Crystal  Symmetry  Method  Result
CeCr(AsO4)2  P-3  r2SCAN+U  magnetic moment at the Ce site 0.98 μB; magnetic moment at the Cr site 2.42 μB
C4H14Br2N2NiO6  P2_1/c  r2SCAN+U+rVV10  magnetic moment at the Ni site 1.73 μB
SrEu2P2O8  R-3m  r2SCAN  magnetic moment at the Eu site 6.75 μB
MnCoIrSn  F-43m  r2SCAN  magnetic moment at the Mn site 3.68 μB; magnetic moment at the Co site 1.48 μB; magnetic moment at the Ir site 0.19 μB; magnetic moment at the Sn site -0.04 μB
GaFe14Ti  Cmmm  r2SCAN  magnetic moment at the Ti site -1.04 μB; magnetic moment at the Ga site -0.11 μB
YSc5Ga3  P63/mcm  r2SCAN  magnetic moment at the Y site 0.25 μB; magnetic moment at the Ga site -0.05 μB
CuRh6Fe5  Cmmm  r2SCAN  magnetic moment at the Cu site 0.04 μB
Y2NiAlSi  Imm2  r2SCAN  magnetic moment at the Y site 0.09 μB; magnetic moment at the Ni site -0.11 μB
VNb4O12  P1  r2SCAN+U  magnetic moment at the V site 0.76 μB
GdCeSe4S2  Amm2  r2SCAN+rVV10  magnetic moment at the Ce site 0.70 μB; magnetic moment at the Gd site 6.99 μB
In2Zr6N  Fm-3m  r2SCAN  magnetic moment at the Zr site 0.06 μB
Ga2ZnCa4  R-3m  r2SCAN  magnetic moment at the Zn site -0.04 μB; magnetic moment at the Ga site 0.13 μB
RuAgNaF6  P-31c  r2SCAN  magnetic moment at the Ru site 1.18 μB
VNb4Li3O12  P1  r2SCAN+U  magnetic moment at the V site 2.01 μB
TaMn2Se4  P-1  r2SCAN  magnetic moment at the Ta site 0.05 μB
Zn4FeMn  P4/mmm  r2SCAN  magnetic moment at the Mn site 3.76 μB; magnetic moment at the Fe site 2.88 μB
UFeKS3  Cmcm  r2SCAN  magnetic moment at the Fe site 2.92 μB; magnetic moment at the U site -2.04 μB
CrLiCs2O4  Cc  r2SCAN+U  magnetic moment at the Cr site 0.77 μB
PuLa2Li3Se6  C2/m  r2SCAN+rVV10  magnetic moment at the Pu site 4.81 μB
InBa4Si  P-1  r2SCAN  magnetic moment at the In site -0.16 μB
CrCoIrAl  F-43m  r2SCAN  magnetic moment at the Cr site 1.90 μB; magnetic moment at the Co site 1.30 μB; magnetic moment at the Al site -0.07 μB
RhNiSrBa  R3m  r2SCAN+rVV10  magnetic moment at the Ba site 0.03 μB; magnetic moment at the Ni site 0.09 μB; magnetic moment at the Rh site 0.06 μB
CeAg2SnBr8  P2/m  r2SCAN+rVV10  magnetic moment at the Ce site 0.80 μB
ScMnCsCl6  P312  r2SCAN+U+rVV10  magnetic moment at the Mn site 4.49 μB
NaLi2CrF6  R3  r2SCAN+U  magnetic moment at the Cr site 2.41 μB
TiCeRbS4  P2_1/m  r2SCAN+rVV10  magnetic moment at the Ce site 0.97 μB
Y6CoZn5  Immm  r2SCAN  magnetic moment at the Co site -1.61 μB
Fe3MnTi2  R-3m  r2SCAN  magnetic moment at the Ti site -1.12 μB; magnetic moment at the Mn site 2.80 μB; magnetic moment at the Fe site 2.44 μB
NpNiBaSe3  Cmcm  r2SCAN+rVV10  magnetic moment at the Ni site -0.66 μB; magnetic moment at the Np site 3.49 μB
Cs2TaNiSe4  C2/c  r2SCAN+rVV10  magnetic moment at the Ni site 0.86 μB; magnetic moment at the Ta site -0.05 μB
ReK6P4  P6_3mc  r2SCAN+rVV10  magnetic moment at the Re site 0.26 μB
Np2AsN2  P-3m1  r2SCAN  magnetic moment at the Np site 2.41 μB; magnetic moment at the As site -0.32 μB; magnetic moment at the N site -0.23 μB